First-principles data

Ag in No. 225, in shear on (111) along [1-10], other stresses relaxed / RPBE (remark: so low a stress is rough, and there may be a later peak) / Cauchy shear stress at 1.4% shear strain 0.21 GPa / Cauchy shear stress at 3.5% shear strain 0.53 GPa / Cauchy shear stress at 7% shear strain 0.96 GPa / Cauchy shear stress at 10.5% shear strain 1.19 GPa / Cauchy shear stress at 12.2% shear strain 1.22 GPa / Cauchy shear stress at 14% shear strain 1.22 GPa